Relaxed structures from a DFT study of C on N's site next to Mg on B's site in BN (F-43m)

They can include metastable forms, forms that only their symmetry keeps from distorting, and reference structures, such as a clean host or a free molecule. Many lattices were held, and may come from another functional. Learned potentials proposed many of the starting structures, and made any amorphous part.

A supercell with the defect (47 B, 1 C, 1 Mg and 47 N atoms), relaxed in r2SCAN:
96
Lattice="7.2196 -3.6098 3.6098 7.2196 -1.8049 -5.4147 0 9.0245 -1.8049" pbc="T T T"
B 7.218 7.21 -7.206
B 7.216 1.798 -5.403
B 8.997 3.573 -5.387
B 7.234 5.405 -5.429
B 5.411 7.216 -5.413
N 8.116 -0.907 -4.506
N 6.319 0.895 -4.503
N 9.925 0.861 -4.474
N 8.096 2.696 -4.48
N 11.729 2.687 -4.495
N 6.35 4.508 -4.547
N 9.913 4.512 -4.495
N 4.511 6.317 -4.519
B 10.787 -3.571 -3.569
B 9.019 -1.804 -3.605
B 7.221 -0.005 -3.601
B 10.827 -0.014 -3.592
B 5.414 1.799 -3.612
B 9.019 1.791 -3.596
B 12.633 1.791 -3.602
B 3.645 3.6 -3.623
B 7.212 3.598 -3.607
B 10.825 3.608 -3.604
B 5.44 5.38 -3.645
B 9.012 5.418 -3.605
B 3.575 7.252 -3.649
N 4.656 4.387 -2.836
N 2.587 6.47 -2.839
N 8.125 -2.707 -2.712
N 11.751 -2.677 -2.677
N 6.318 -0.904 -2.708
N 9.927 -0.909 -2.697
N 13.548 -0.9 -2.707
N 4.512 0.906 -2.713
N 8.128 0.888 -2.699
N 11.736 0.894 -2.702
N 2.715 2.711 -2.701
N 6.336 2.672 -2.711
N 9.925 2.706 -2.708
N 13.537 2.704 -2.709
N 8.112 4.516 -2.71
N 6.331 6.32 -2.723
B 12.635 -3.6 -1.779
B 7.225 -1.804 -1.813
B 10.818 -1.794 -1.794
B 5.413 0.008 -1.814
B 9.032 0.003 -1.797
B 12.642 -0.004 -1.81
B 3.609 1.808 -1.804
B 7.221 1.797 -1.816
B 10.83 1.805 -1.802
B 1.8 3.598 -1.774
B 5.433 3.576 -1.843
B 9.014 3.618 -1.817
B 7.216 5.418 -1.807
B 1.78 7.247 -1.844
Mg 3.671 5.475 -1.748
N 11.732 -4.509 -0.904
N 9.923 -2.697 -0.906
N 4.513 -0.885 -0.919
N 8.127 -0.897 -0.901
N 11.736 -0.926 -0.926
N 2.706 0.901 -0.901
N 6.321 0.901 -0.903
N 9.936 0.908 -0.9
N 0.888 2.683 -0.891
N 4.509 2.7 -0.902
N 8.102 2.707 -0.931
N 6.323 4.5 -0.908
N 9.921 4.549 -0.94
N 0.914 6.315 -0.915
N 2.588 4.384 -0.752
C 4.769 6.575 -0.641
B 5.449 -1.766 -0.05
B 10.821 -3.593 -0.011
B 9.026 -1.792 0.004
B 3.61 0.005 0
B 7.242 0.024 -0.012
B 1.802 1.792 0.013
B 5.414 1.806 -0.002
B 9.018 1.84 -0.021
B 3.573 3.571 0.032
B 7.213 3.607 -0.011
B 5.437 5.356 0.032
N 8.117 -2.697 0.902
N 2.697 -0.887 0.902
N 6.348 -0.872 0.925
N 4.518 0.899 0.908
N 8.134 0.911 0.907
N 6.319 2.704 0.901
N 8.089 4.545 0.897
B 9.015 -3.596 1.797
B 7.233 -1.8 1.815
B 5.426 0.026 1.815
B 7.231 1.809 1.801
N 6.326 -2.68 2.728

A supercell with the defect (47 B, 1 C, 1 Mg and 47 N atoms), relaxed in HSE06:
96
Lattice="7.2196 -3.6098 3.6098 7.2196 -1.8049 -5.4147 0 9.0245 -1.8049" pbc="T T T"
B 7.217 7.212 -7.206
B 7.215 1.798 -5.404
B 8.995 3.573 -5.386
B 7.234 5.406 -5.43
B 5.411 7.216 -5.413
N 8.115 -0.907 -4.507
N 6.318 0.895 -4.504
N 9.925 0.861 -4.474
N 8.096 2.696 -4.48
N 11.728 2.686 -4.495
N 6.351 4.508 -4.547
N 9.913 4.512 -4.496
N 4.511 6.317 -4.519
B 10.783 -3.566 -3.564
B 9.018 -1.802 -3.605
B 7.221 -0.005 -3.602
B 10.827 -0.014 -3.592
B 5.414 1.799 -3.612
B 9.019 1.791 -3.596
B 12.633 1.791 -3.602
B 3.644 3.599 -3.624
B 7.212 3.598 -3.607
B 10.825 3.607 -3.604
B 5.442 5.381 -3.647
B 9.012 5.418 -3.604
B 3.575 7.254 -3.65
N 4.658 4.386 -2.837
N 2.587 6.471 -2.839
N 8.125 -2.707 -2.712
N 11.75 -2.679 -2.68
N 6.318 -0.903 -2.708
N 9.927 -0.91 -2.697
N 13.548 -0.901 -2.707
N 4.512 0.906 -2.713
N 8.128 0.888 -2.7
N 11.735 0.894 -2.702
N 2.715 2.711 -2.701
N 6.336 2.671 -2.71
N 9.925 2.706 -2.708
N 13.537 2.705 -2.709
N 8.112 4.516 -2.71
N 6.331 6.32 -2.724
B 12.634 -3.6 -1.779
B 7.226 -1.803 -1.813
B 10.818 -1.794 -1.795
B 5.413 0.008 -1.814
B 9.032 0.003 -1.797
B 12.642 -0.004 -1.81
B 3.608 1.808 -1.804
B 7.221 1.796 -1.816
B 10.83 1.805 -1.802
B 1.798 3.597 -1.773
B 5.435 3.574 -1.842
B 9.014 3.617 -1.816
B 7.216 5.418 -1.807
B 1.778 7.249 -1.844
Mg 3.671 5.475 -1.748
N 11.731 -4.509 -0.904
N 9.922 -2.697 -0.907
N 4.513 -0.886 -0.919
N 8.127 -0.897 -0.901
N 11.736 -0.926 -0.926
N 2.706 0.901 -0.901
N 6.321 0.901 -0.903
N 9.936 0.908 -0.9
N 0.886 2.683 -0.892
N 4.509 2.7 -0.902
N 8.102 2.707 -0.931
N 6.323 4.498 -0.908
N 9.92 4.55 -0.94
N 0.913 6.315 -0.915
N 2.587 4.383 -0.75
C 4.779 6.582 -0.633
B 5.456 -1.76 -0.053
B 10.821 -3.593 -0.012
B 9.027 -1.793 0.004
B 3.61 0.005 0
B 7.243 0.024 -0.011
B 1.801 1.792 0.012
B 5.414 1.806 -0.002
B 9.017 1.84 -0.021
B 3.573 3.569 0.033
B 7.214 3.606 -0.011
B 5.442 5.351 0.037
N 8.117 -2.697 0.901
N 2.696 -0.887 0.901
N 6.346 -0.873 0.923
N 4.517 0.899 0.907
N 8.134 0.911 0.907
N 6.319 2.704 0.901
N 8.088 4.546 0.897
B 9.016 -3.596 1.797
B 7.233 -1.8 1.815
B 5.426 0.027 1.814
B 7.231 1.808 1.801
N 6.322 -2.681 2.725

A supercell with the defect (47 B, 1 C, 1 Mg and 47 N atoms), relaxed in PBEsol:
96
Lattice="7.2196 -3.6098 3.6098 7.2196 -1.8049 -5.4147 0 9.0245 -1.8049" pbc="T T T"
B 7.217 7.212 -7.206
B 7.216 1.798 -5.404
B 8.996 3.577 -5.385
B 7.235 5.407 -5.43
B 5.412 7.217 -5.413
N 8.115 -0.906 -4.507
N 6.319 0.896 -4.504
N 9.925 0.86 -4.473
N 8.096 2.696 -4.479
N 11.729 2.686 -4.494
N 6.351 4.508 -4.547
N 9.912 4.512 -4.494
N 4.511 6.317 -4.519
B 3.578 7.255 -3.65
B 10.786 -3.57 -3.568
B 9.018 -1.803 -3.605
B 7.221 -0.004 -3.602
B 10.828 -0.015 -3.591
B 5.414 1.8 -3.612
B 9.019 1.791 -3.596
B 12.633 1.791 -3.601
B 3.643 3.599 -3.624
B 7.211 3.599 -3.605
B 10.825 3.607 -3.605
B 5.441 5.383 -3.646
B 9.011 5.418 -3.604
N 4.658 4.384 -2.839
N 2.584 6.474 -2.842
N 8.125 -2.707 -2.712
N 11.75 -2.675 -2.676
N 6.318 -0.903 -2.709
N 9.927 -0.91 -2.697
N 13.549 -0.9 -2.707
N 4.512 0.906 -2.713
N 8.128 0.887 -2.699
N 11.736 0.894 -2.701
N 2.715 2.711 -2.701
N 6.336 2.671 -2.71
N 9.925 2.706 -2.707
N 13.537 2.704 -2.709
N 8.111 4.515 -2.709
N 6.331 6.32 -2.724
B 12.634 -3.6 -1.781
B 7.225 -1.804 -1.813
B 10.817 -1.795 -1.795
B 5.413 0.009 -1.815
B 9.032 0.002 -1.798
B 12.642 -0.004 -1.809
B 3.609 1.808 -1.804
B 7.221 1.795 -1.816
B 10.83 1.805 -1.802
B 1.799 3.596 -1.776
B 5.434 3.575 -1.839
B 9.014 3.617 -1.816
B 7.215 5.418 -1.807
B 1.78 7.25 -1.841
Mg 3.672 5.476 -1.747
N 11.731 -4.509 -0.904
N 9.922 -2.697 -0.907
N 4.512 -0.885 -0.92
N 8.127 -0.898 -0.901
N 11.736 -0.926 -0.927
N 2.706 0.901 -0.901
N 6.321 0.901 -0.903
N 9.936 0.908 -0.9
N 0.888 2.683 -0.892
N 4.509 2.701 -0.901
N 8.102 2.706 -0.931
N 6.324 4.498 -0.908
N 9.92 4.55 -0.941
N 0.915 6.316 -0.915
N 2.585 4.38 -0.747
C 4.771 6.579 -0.637
B 5.45 -1.765 -0.051
B 10.822 -3.593 -0.013
B 9.026 -1.793 0.004
B 3.61 0.004 -0.001
B 7.242 0.023 -0.012
B 1.802 1.792 0.012
B 5.414 1.806 -0.002
B 9.017 1.837 -0.022
B 3.577 3.569 0.034
B 7.214 3.606 -0.011
B 5.437 5.355 0.032
N 8.117 -2.697 0.901
N 2.696 -0.886 0.901
N 6.348 -0.871 0.924
N 4.517 0.899 0.907
N 8.135 0.91 0.907
N 6.32 2.704 0.901
N 8.088 4.546 0.896
B 9.016 -3.596 1.796
B 7.231 -1.801 1.813
B 5.426 0.024 1.814
B 7.231 1.809 1.802
N 6.325 -2.68 2.728

A supercell with the defect (47 B, 1 C, 1 Mg and 47 N atoms), relaxed in RPBE:
96
Lattice="7.2196 -3.6098 3.6098 7.2196 -1.8049 -5.4147 0 9.0245 -1.8049" pbc="T T T"
B 7.217 7.211 -7.206
B 7.216 1.798 -5.404
B 8.996 3.576 -5.386
B 7.235 5.407 -5.43
B 5.411 7.216 -5.413
N 8.115 -0.907 -4.506
N 6.319 0.896 -4.503
N 9.925 0.861 -4.473
N 8.096 2.696 -4.479
N 11.728 2.686 -4.495
N 6.351 4.508 -4.547
N 9.913 4.512 -4.495
N 4.511 6.317 -4.518
B 10.787 -3.57 -3.568
B 9.019 -1.803 -3.605
B 7.221 -0.005 -3.601
B 10.828 -0.015 -3.592
B 5.414 1.8 -3.612
B 9.019 1.791 -3.596
B 12.633 1.791 -3.602
B 3.643 3.599 -3.624
B 7.211 3.599 -3.606
B 10.825 3.607 -3.605
B 5.441 5.382 -3.645
B 9.011 5.418 -3.604
B 3.578 7.254 -3.65
N 4.657 4.385 -2.838
N 2.585 6.472 -2.841
N 8.125 -2.707 -2.712
N 11.75 -2.676 -2.676
N 6.318 -0.903 -2.708
N 9.927 -0.91 -2.697
N 13.549 -0.9 -2.707
N 4.512 0.906 -2.713
N 8.128 0.887 -2.699
N 11.736 0.894 -2.702
N 2.715 2.711 -2.701
N 6.336 2.671 -2.71
N 9.925 2.706 -2.707
N 13.537 2.704 -2.708
N 8.111 4.516 -2.71
N 6.33 6.319 -2.724
B 12.635 -3.6 -1.78
B 7.225 -1.804 -1.813
B 10.817 -1.794 -1.795
B 5.413 0.008 -1.814
B 9.032 0.002 -1.797
B 12.643 -0.004 -1.809
B 3.609 1.808 -1.804
B 7.221 1.795 -1.816
B 10.83 1.805 -1.802
B 1.799 3.597 -1.776
B 5.433 3.575 -1.84
B 9.014 3.617 -1.816
B 7.215 5.418 -1.807
B 1.78 7.249 -1.841
Mg 3.673 5.477 -1.746
N 11.731 -4.51 -0.904
N 9.922 -2.697 -0.907
N 4.512 -0.886 -0.919
N 8.127 -0.898 -0.901
N 11.736 -0.926 -0.927
N 2.706 0.901 -0.901
N 6.32 0.901 -0.903
N 9.936 0.908 -0.9
N 0.888 2.683 -0.892
N 4.509 2.701 -0.902
N 8.102 2.706 -0.931
N 6.323 4.499 -0.908
N 9.92 4.55 -0.94
N 0.915 6.316 -0.915
N 2.586 4.382 -0.749
C 4.771 6.578 -0.638
B 10.822 -3.593 -0.012
B 5.45 -1.765 -0.05
B 9.026 -1.793 0.004
B 3.61 0.004 0
B 7.242 0.023 -0.012
B 1.802 1.792 0.012
B 5.414 1.806 -0.002
B 9.017 1.838 -0.022
B 3.576 3.57 0.033
B 7.214 3.607 -0.011
B 5.437 5.356 0.032
N 8.117 -2.697 0.901
N 2.696 -0.887 0.901
N 6.349 -0.871 0.924
N 4.517 0.899 0.907
N 8.135 0.91 0.907
N 6.32 2.704 0.901
N 8.088 4.546 0.896
B 9.016 -3.596 1.797
B 7.232 -1.801 1.814
B 5.426 0.025 1.814
B 7.232 1.809 1.801
N 6.326 -2.681 2.728
